Calculated properties

We ran HSE06 (partly with r²SCAN force constants) + T-matrix and Boltzmann transport on an In_Si center in 4H-carborundum (4H, hexagonal silicon site, -1 charge state, defect density 1e20 cm⁻³, electron-phonon scattering neglected, isotropic average) (remark: the same calculation in r2SCAN missed its lab check on dopants that give free carriers; the defect's scattering is probably a little low; from a small supercell, whose images affect the defect strongly) and found that its kL (T = 200 K) is 261 W/(m·K), its kL (T = 400 K) is 133 W/(m·K) and its kL (T = 600 K) is 93.3 W/(m·K).
We ran HSE06 (partly with r²SCAN force constants) + T-matrix and Boltzmann transport on a K_Ga center in gallium mononitride (GaN) (-2 charge state, 1 × 10²⁰ defects per cm³, excluding scattering by free carriers, isotropic average) (remark: the same calculation in r2SCAN missed its lab check on dopants that give free carriers; the defect's scattering is probably a little low) and found that its kL (T = 200 K) is 136 W/(m·K), its kL (T = 400 K) is 79.1 W/(m·K) and its kL (T = 600 K) is 58.4 W/(m·K).
When interstitial Fe in ZnInGaO4 (R3m) (ordered model, charge +3, 5 unpaired electrons, no free-carrier scattering, 1e20 defects/cm³, averaged over directions) is calculated with PBEsol (partly with r²SCAN force constants) + T-matrix and Boltzmann transport (remark: the same calculation in r2SCAN missed its lab check on dopants that give free carriers; the defect's scattering is probably a little low; leaves out scattering by the defect's spin or reorientation; the real, disordered material conducts heat much less well), the kL (T = 200 K) is 22.5 W/(m·K), the kL (T = 400 K) is 11.3 W/(m·K) and the kL (T = 600 K) is 7.76 W/(m·K).
We ran HSE06 (partly with r²SCAN force constants) + T-matrix and Boltzmann transport on Sn on Al's site in wurtzite AlN (P63mc) (charge +1, no free-carrier scattering, 1e20 defects/cm³, averaged over directions) (remark: the same calculation in r2SCAN missed its lab check on dopants that give free carriers; the defect's scattering is probably a little low) and found that its kL (T = 200 K) is 186 W/(m·K), its kL (T = 400 K) is 109 W/(m·K) and its kL (T = 600 K) is 77.8 W/(m·K).
We ran r²SCAN + T-matrix and Boltzmann transport on a F_P center in indium monophosphide (InP) (charge state +2, off-center F, free-carrier scattering neglected, defect concentration 1×10²⁰ cm⁻³) (remark: this method missed its lab check on dopants that give free carriers; the defect's scattering is probably a little low; rough, as a distortion around the defect is nearly unstable) and found that its kL (T = 200 K) is 17.5 W/(m·K), its kL (T = 400 K) is 11.2 W/(m·K) and its kL (T = 600 K) is 8.39 W/(m·K).
We ran HSE06 (partly with r²SCAN force constants) + Boltzmann transport (3- and 4-phonon and isotope scattering) on zinc-blende InAs (F-43m) (remark: only informally compared with measurements) and found that its kL (T = 200 K) is 45.8 W/(m·K), its kL (T = 300 K) is 27.3 W/(m·K), its kL (T = 400 K) is 19.0 W/(m·K) and its kL (T = 600 K) is 11.4 W/(m·K). Measurements on InAs (F-43m) find a thermal conductivity of 27.3 W/(m K) (cubic, 300 K).
When a W_B center in cubic boron monoarsenide (1×10²⁰ cm⁻³ defects in the -1 charge state, W displaced on relaxation into an interstitial–vacancy-like pair, without phonon–carrier scattering) is calculated with PBEsol (partly with r²SCAN force constants) + T-matrix and Boltzmann transport (remark: the same calculation in r2SCAN missed its lab check on dopants that give free carriers; rough, as its electronic state depends on the k-points; sensitive to a small gap between the defect's levels), the kL (T = 200 K) is 85.7 W/(m·K), the kL (T = 400 K) is 54.9 W/(m·K) and the kL (T = 600 K) is 44.4 W/(m·K).
When a Ti_Ga center in gallium monoarsenide (GaAs) (N_defect = 1e20 cm^-3, charge state +1, free-carrier scattering omitted) is calculated with r²SCAN + T-matrix and Boltzmann transport (remark: this method missed its lab check on dopants that give free carriers; the defect's scattering is probably a little low), the kL (T = 200 K) is 38.9 W/(m·K), the kL (T = 400 K) is 21.8 W/(m·K) and the kL (T = 600 K) is 15.0 W/(m·K).
When interstitial N in C (Fd-3m) (charge -1, no free-carrier scattering, 1e20 defects/cm³) is calculated with PBEsol (partly with r²SCAN force constants) + T-matrix and Boltzmann transport (remark: the same calculation in r2SCAN missed its lab check on dopants that give free carriers; from a small supercell, whose images affect the defect strongly), the kL (T = 200 K) is 1950 W/(m·K), the kL (T = 400 K) is 657 W/(m·K) and the kL (T = 600 K) is 500 W/(m·K).
We ran r²SCAN + T-matrix and Boltzmann transport on a Se_O center in bixbyite diindium trioxide (uncharged defects, concentration 1×10^20 cm^-3) (remark: this method missed its lab check) and found that its kL (T = 200 K) is 16.5 W/(m·K), its kL (T = 400 K) is 8.15 W/(m·K) and its kL (T = 600 K) is 5.68 W/(m·K).
When an Ir_Si center in elemental silicon (Si) (charge state q = 0, spin S = 1/2, defect density 1×10²⁰ cm⁻³) is calculated with PBEsol (partly with r²SCAN force constants) + T-matrix and Boltzmann transport (remark: the same calculation in r2SCAN missed its lab check; leaves out scattering by the defect's spin or reorientation; rough, as its electronic state depends on the k-points), the kL (T = 200 K) is 53.5 W/(m·K), the kL (T = 400 K) is 33.7 W/(m·K) and the kL (T = 600 K) is 25.1 W/(m·K).
When a Zn_Si center in beta-trisilicon tetranitride (P63/m, No. 176) (-2 charge state, 1 × 10²⁰ defects per cm³, excluding scattering by free carriers, isotropic average) is calculated with PBEsol (partly with r²SCAN force constants) + T-matrix and Boltzmann transport (remark: the same calculation in r2SCAN missed its lab check on dopants that give free carriers; the defect's scattering is probably a little low; may not be converged in the phonon mesh; this method makes the pure crystal's conductivity far too high), the kL (T = 200 K) is 90.0 W/(m·K), the kL (T = 400 K) is 51.6 W/(m·K) and the kL (T = 600 K) is 37.7 W/(m·K).
When a Zn_Be center in wurtzite beryllium monoxide (uncharged defects at 1E20/cm3, mean over crystal directions) is calculated with HSE06 (partly with r²SCAN force constants) + T-matrix and Boltzmann transport (remark: the same calculation in r2SCAN missed its lab check), the kL (T = 200 K) is 229 W/(m·K), the kL (T = 400 K) is 148 W/(m·K) and the kL (T = 600 K) is 106 W/(m·K).
We ran r²SCAN + T-matrix and Boltzmann transport on a H_i center in β-gallium sesquioxide (+1 charge state, 1 × 10²⁰ defects per cm³, excluding scattering by free carriers, isotropic average) (remark: this method missed its lab check on dopants that give free carriers; the defect's scattering is probably a little low) and found that its kL (T = 200 K) is 28.7 W/(m·K), its kL (T = 400 K) is 12.8 W/(m·K) and its kL (T = 600 K) is 8.33 W/(m·K).
We ran r²SCAN + T-matrix and Boltzmann transport on a C_B center in zincblende boron monophosphide (F-43m, No. 216) (N_defect = 1e20 cm^-3, charge state +1, free-carrier scattering omitted) (remark: this method missed its lab check on dopants that give free carriers) and found that its kL (T = 200 K) is 855 W/(m·K), its kL (T = 400 K) is 301 W/(m·K) and its kL (T = 600 K) is 182 W/(m·K).
When As on Ga's site in zinc-blende GaP (F-43m) (neutral, 1e20 defects/cm³) is calculated with PBEsol (partly with r²SCAN force constants) + T-matrix and Boltzmann transport (remark: the same calculation in r2SCAN missed its lab check; from a small supercell, whose images affect the defect strongly; the force constants are rough), the kL (T = 200 K) is 36.9 W/(m·K), the kL (T = 400 K) is 21.5 W/(m·K) and the kL (T = 600 K) is 15.5 W/(m·K).
When an Al_Si center in zincblende GeSi (F-43m, No. 216) (ordered model, q = -1, n_def = 1×10²⁰ cm⁻³, without phonon-carrier scattering) is calculated with r²SCAN + T-matrix and Boltzmann transport (remark: this method missed its lab check on dopants that give free carriers; the change in the bonds probably reaches beyond the atoms calculated; the real, disordered material conducts heat much less well), the kL (T = 200 K) is 142 W/(m·K), the kL (T = 400 K) is 75.4 W/(m·K) and the kL (T = 600 K) is 51.5 W/(m·K).
We ran PBEsol (partly with r²SCAN force constants) + T-matrix and Boltzmann transport on a H_As center in aluminium arsenide (AlAs) (charge state 0, off-center H resembling a vacancy-interstitial pair, defect density 1e20 cm⁻³) (remark: the same calculation in r2SCAN missed its lab check) and found that its kL (T = 200 K) is 28.8 W/(m·K), its kL (T = 400 K) is 17.9 W/(m·K) and its kL (T = 600 K) is 13.3 W/(m·K).
We ran PBEsol (partly with r²SCAN force constants) + T-matrix and Boltzmann transport on a La_Al center in corundum (aluminum(III) oxide) (1 x 10^20 uncharged defects per cm³, lanthanum relaxed away from the ideal site, mean over crystal directions) (remark: the same calculation in r2SCAN missed its lab check; may not be converged in the phonon mesh) and found that its kL (T = 200 K) is 38.1 W/(m·K), its kL (T = 400 K) is 18.8 W/(m·K) and its kL (T = 600 K) is 13.1 W/(m·K).
We ran r²SCAN + T-matrix and Boltzmann transport on a Ga_In center in indium mononitride (InN) (uncharged defects at 1E20/cm3, mean over crystal directions) (remark: this method missed its lab check) and found that its kL (T = 200 K) is 116 W/(m·K), its kL (T = 400 K) is 56.3 W/(m·K) and its kL (T = 600 K) is 37.2 W/(m·K).
We ran PBEsol (partly with r²SCAN force constants) + T-matrix and Boltzmann transport on a Sb_Al center in zincblende aluminum monophosphide (uncharged defects, concentration 1×10^20 cm^-3) (remark: the same calculation in r2SCAN missed its lab check; from a small supercell, whose images affect the defect strongly; the force constants are rough) and found that its kL (T = 200 K) is 33.8 W/(m·K), its kL (T = 400 K) is 21.9 W/(m·K) and its kL (T = 600 K) is 16.3 W/(m·K).
We ran HSE06 (partly with r²SCAN force constants) + T-matrix and Boltzmann transport on Ga on B's site in BN (F-43m) (neutral, 1e20 defects/cm³) (remark: the same calculation in r2SCAN missed its lab check) and found that its kL (T = 200 K) is 556 W/(m·K), its kL (T = 400 K) is 332 W/(m·K) and its kL (T = 600 K) is 283 W/(m·K).
We ran PBEsol (partly with r²SCAN force constants) + T-matrix and Boltzmann transport on a Ga_Ge center in germanium (Ge) (N_defect = 1e20 cm^-3, charge state -1, free-carrier scattering omitted) (remark: the same calculation in r2SCAN missed its lab check on dopants that give free carriers; the host's gap nearly or wholly closes in this functional) and found that its kL (T = 200 K) is 73.0 W/(m·K), its kL (T = 400 K) is 34.4 W/(m·K) and its kL (T = 600 K) is 21.7 W/(m·K).
When V_O in magnesium monoxide (MgO) (N_defect = 1e20 cm^-3, charge state +2, free-carrier scattering omitted) is calculated with r²SCAN + T-matrix and Boltzmann transport (remark: this method missed its lab check on dopants that give free carriers; the defect's scattering is probably a little low; a lower structure may have been missed; this charge state may not be the stable one), the kL (T = 200 K) is 63.6 W/(m·K), the kL (T = 400 K) is 32.2 W/(m·K) and the kL (T = 600 K) is 21.2 W/(m·K).